First-principles data

Pb1 S3 Ti1 [P4mm] / LDA (remark: doubtful: it relaxed to a cell whose proportions differ from the given one's by over 8%) / volume: 21 Å³ per atom
In2NP [R3m] / PBEsol / volume: 20 Å³ per atom